{"formula": "Ni2CuAuSn8", "sg": "P4/mmm", "case": "1:1 superlattice", "xc": "r2SCAN meta-GGA", "D(E) averaged from about 0.4 eV below to about 0.4 eV above EF [states/eV per atom]": 0.394}
{"formula": "Cu2SiGeAs2S2", "sg": "R3m", "case": "1:1 superlattice", "xc": "SCAN+rVV10", "D(E) averaged from about 0.4 eV below to about 0.4 eV above EF [states/eV per atom]": 0.073}
{"formula": "YLuCr2O8", "sg": "I-4m2", "case": "1:1 superlattice", "xc": "r2SCAN meta-GGA", "D(E) averaged from about 0.4 eV below to about 0.4 eV above EF [states/eV per atom]": 0.358, "spin polarization ratio near the Fermi energy [%]": 99.95, "max. atomic spin moment ms [Bohr magnetons]": 1.030}
{"formula": "PtTe", "sg": "P63/mmc", "xc": "DFT (PBEsol)", "D(E) averaged from about 0.4 eV below to about 0.4 eV above EF [states/eV per atom]": 0.546}
{"formula": "PbGe5", "sg": "P21/m", "xc": "DFT (PBEsol)", "D(E) averaged from about 0.4 eV below to about 0.4 eV above EF [states/eV per atom]": 0.110}
{"formula": "Ti4NiPt", "sg": "P4/nmm", "case": "2:2 superlattice", "xc": "EV93", "D(E) averaged from about 0.4 eV below to about 0.4 eV above EF [states/eV per atom]": 0.813}
{"formula": "V2Ru2CoNiPt2", "sg": "Pmmm", "case": "1 + 1 superlattice", "xc": "DFT-LDA", "D(E) averaged from about 0.4 eV below to about 0.4 eV above EF [states/eV per atom]": 0.947}
{"formula": "Rh6IrPt", "sg": "P4/nmm", "case": "2:2 superlattice", "xc": "LDA (VWN)", "D(E) averaged from about 0.4 eV below to about 0.4 eV above EF [states/eV per atom]": 1.411}
{"formula": "NbVC2", "sg": "Pmmn", "case": "2 + 2 superlattice", "xc": "DFT (PBEsol)", "D(E) averaged from about 0.4 eV below to about 0.4 eV above EF [states/eV per atom]": 0.477, "GH [GPa]": 212.3, "polycrystalline Young's modulus (Hill) [GPa]": 520.7, "Poisson's ratio from the Hill-averaged bulk and shear moduli": 0.226, "polycrystalline longitudinal sound velocity [km/s]": 9.253, "transverse acoustic velocity vT in polycrystalline form [km/s]": 5.504}
{"formula": "ZrWSe4", "sg": "Cm", "xc": "GFN1-xTB (tight binding)", "remark": "doubtful: it relaxed to a cell whose proportions differ from the given one's by over 8%", "D(E) averaged from about 0.4 eV below to about 0.4 eV above EF [states/eV per atom]": 0.559}
{"formula": "HfPdRuCu", "sg": "P4/mmm", "case": "2 + 2 superlattice", "xc": "TM", "D(E) averaged from about 0.4 eV below to about 0.4 eV above EF [states/eV per atom]": 0.477}
{"formula": "PtAuAg2", "sg": "R3m", "xc": "v2-sregTM", "D(E) averaged from about 0.4 eV below to about 0.4 eV above EF [states/eV per atom]": 0.355}